formula, space group, case, theory, remark, substitution energy [eV]
3C-SiC, "F-43m, No. 216", "substitutional indium on the silicon site, 1 in every 16 substituted", PBEsol, -, 4.26
GeSb2Te4, R3m, "In substituting for Ge, 1 in 4", rev-vdW-DF2, -, -0.28
ordered Zn0.5Hg0.5S0.5Se0.5, "Pmm2, No. 25", "substitutional indium on the mercury site, 1 in every 8 substituted", PET-MAD-S 1.6 (machine-learned potential), -, -0.90
ZrTiSi4, Amm2, "Hf substituting for Ti, 1 in 5", r²SCAN+SOC, doubtful: it includes the strain energy of another functional's geometry, 0.03
TiGe3Si2N8, "Pm, No. 6", "substitutional sulfur on the nitrogen site (site 2 of 8), 1 in every 24 substituted", PBE, doubtful: it includes the strain energy of another functional's geometry, 2.58
ordered Hf0.25Ti0.75Si, "Pm, No. 6", "substitutional zirconium on the hafnium site, 1 in every 4 substituted", PET-OMAD-S (machine-learned potential), -, -0.20
ZrHfCN, "R3m, No. 160", "substitutional molybdenum on the hafnium site, 1 in every 7 substituted", PBEsol, -, 2.56
W3TaS6Te2, "P3m1, No. 156", "substitutional antimony on the tellurium site (9-fold site), 1 in every 6 substituted", PBEsol, doubtful: it includes the strain energy of another functional's geometry, 0.08
Ruddlesden–Popper Ti2Sr3O7, -, "substitutional calcium on the strontium site (12-fold site), 1 in every 6 substituted", PBEsol, doubtful: it includes the strain energy of another functional's geometry, 0.45
NbWSSe3, P3m1, "Ta substituting for W, 1 in 4", revTPSS, doubtful: it includes the strain energy of another functional's geometry, -0.73
6H-ZnSe, "P63mc, No. 186", "substitutional aluminum on the zinc site (site 1 of 3), 1 in every 18 substituted", PET-OMat-S (machine-learned potential), -, 0.42
GaBP2, "P3m1, No. 156", "substitutional magnesium on the gallium site, 1 in every 9 substituted", PBEsol, -, 0.60
ordered LiTa0.5Nb0.5O3, "R3, No. 146", "substitutional cadmium on the lithium site (site 2 of 2), 1 in every 8 substituted", MACE-MPA-0 (machine-learned potential), -, 2.85
SiO2, "I41/amd, No. 141", "substitutional germanium on the silicon site, 1 in every 10 substituted", LDA, doubtful: it includes the strain energy of another functional's geometry, 3.99
C15 LaMg2, "Fd-3m, No. 227", "substitutional silver on the magnesium site, 1 in every 16 substituted", SCAN, doubtful: it includes the strain energy of another functional's geometry, -0.45
Ga4In2P3Sb3, "Pmm2, No. 25", "substitutional zinc on the gallium site (next to 4 Sb), 1 in every 8 substituted", PET-MAD-S 1.6 (machine-learned potential), -, 0.26
ZrSiC2, P3m1, "N substituting for C (site 2 of 6), 1 in 24", LDA, doubtful: it includes the strain energy of another functional's geometry, -1.85
Sb2S3, -, "substitutional tin on the antimony site (3-fold site) in a sheet, 1 in every 12 substituted", MACE-MPA-0 (machine-learned potential), -, -0.13
wurtzite InN, P63mc, "Ti substituting for In, 1 in 18", r2SCAN, -, -3.10
stannite SnCoCu2S4, -, "substitutional antimony on the cobalt site, 1 in every 4 substituted", SevenNet-l3i5 (machine-learned potential), -, 1.05
ordered Rb0.75Cs0.25Cl0.75I0.25, "Pm-3m, No. 221", "substitutional tellurium on the iodine site, 1 in every 4 substituted", PET-OMat-S (machine-learned potential), -, 2.18
LiLaSb2, P4/nmm, "Ba substituting for La, 1 in 8", PET-MAD-S 1.6 (machine-learned potential), -, 0.83
rutile-type IrO2, -, "substitutional aluminum on the iridium site, 1 in every 8 substituted", r2SCAN, -, -5.81
Ga2Y, "P6/mmm, No. 191", "substitutional cadmium on the gallium site, 1 in every 16 substituted", SevenNet-l3i5 (machine-learned potential), doubtful: it relaxed to a cell whose proportions differ from the given one's by over 8%, 0.78